r²SCAN+rVV10 gives substitutional C on the N site (C_N) (site 2 of 2) in tantalum chromium nitride (TaCrN) (#157) (on 1 of 9 sublattice sites) a N(E) within ~0.4 eV of E_F of 0.654 states/eV per atom.
MACE-MPA-0 (machine-learned potential) gives substitutional As on the Si site (As_Si) (site 5 of 13) in ordered Sn0.1875Si0.8125 (#8) (on 1 of 26 sublattice sites) an energy of substitution of 0.14 eV.
HSE predicts that the (110) facet of chromium carbide (Cr3C2) (#63) (thickness t = 5.3 Å) (remark: doubtful: it includes the strain energy of another functional's geometry) has a surface energy of 2.89 J/m2.
r²SCAN predicts that a neutral O interstitial (O_i) in intermetallic Au8Cu (#139) (supercell of 27 atoms, under copper-rich conditions) has a formation energy of 1.05 eV.
GGA-PBEsol gives a neutral Rh vacancy in RhPtAl2 (Cmmm) (32-atom cell) a N(E) within ~0.4 eV of E_F of 0.327 states/eV per atom.
GGA-PBEsol gives intermetallic CrCoNiPt (#47) (remark: doubtful) a magnetization M of 0.29 μB/atom.
r²SCAN gives the (11-20) intermetallic RbK2Bi surface (#187) (thickness t = 6.2 Å) a CBM depth below vacuum of 1.77 eV.
revTPSS predicts that the (100) surface of MgPb4S4Se (Imm2) (4.1 Å film) has a VBM depth below vacuum of 4.75 eV.
GGA-PBEsol predicts that the (010) Cd3SSe2 surface (#9) (thickness t = 12.7 Å) has a surface energy of 0.38 J/m2.
r²SCAN predicts that AgSi2Bi2As (Cc) has an average bond length from As to its 4 closest atoms of 2.478 Å and an average bond length from Bi to its 4 closest atoms of 2.742 Å.
GGA-PBEsol predicts that Na2UF6 (P-3) has a largest local magnetic moment (spin contribution) of 1.650 μ_B.
r²SCAN gives substitutional Mo on the Ge site (Mo_Ge) (5-fold site) in high-temperature Ru2Ge3 (4.17% Mo-doped) a total spin moment m_s of the cell of 2 μ_B and a largest local magnetic moment (spin contribution) of 1.103 μ_B.